Computed values

(11-20) ordered In<sub>0.5</sub>Ga<sub>0.5</sub>Te surface [R-3m], 6.4 Å thick film
functional: vdW-DF-cx
surface energy σ: 0.49 J/m2

NiTiO<sub>3</sub> (nickel titanium oxide) [R3c]
functional: PET-OMat-S (machine-learned potential)
remark: not the ground state
highest zone-center phonon frequency of the computed cell: 755.0 1/cm

CuGaS<sub>2</sub> (copper gallium disulfide) [P3m1], (11-20) surface, 7.5 Å thick film
functional: LDA
electron affinity χ: 4.31 eV

L12-ordered AgAu<sub>3</sub>
functional: PW91
density of states within about 0.4 eV of the Fermi energy: 0.286 states/eV per atom

(100) AgAuSn surface [I4mm], 5.5 Å thick film
functional: revPBE
vacuum work function: 3.92 eV

ordered Sc<sub>0.6</sub>In<sub>0.2</sub>Al<sub>0.2</sub>N [I4mm]
functional: PBEsol
formation energy per atom: -1.40 eV/atom

(001) GaAl<sub>2</sub> surface [C2/c], 11.5 Å thick film
functional: MS2
remark: doubtful
density of states within about 0.2 eV of the Fermi energy: 0.552 states/eV per atom

(111) diamond-cubic germanium surface, 13.1-Å-thick slab passivated with hydrogen
functional: LDA
γ (relative to bulk and molecular H<sub>2</sub>): 0.171 J/m2